PBEsol on HSE06 geometries run on monoclinic hafnia (space group P21/c), Sc-vacancy pair (Sc_Hf–V_O), charge 0, spin 1/2, on the O site with 3 Hf at a mean 2.08 Å, about C1 symmetry, nucleus: Hf with 6 O at 2.04 to 2.22 Å, 3.43 Å from the atom with the most spin (remark: hardly checked against measurements for such a metal; the orbital term is left out, and may be large; the isotropic part lacks core polarization) finished: isotropic component of the ¹⁷⁷Hf hyperfine tensor = 88.9 MHz, ¹⁷⁷Hf dipolar HFC A_dip (A∥ = A_iso + 2A_dip) = 9.90 MHz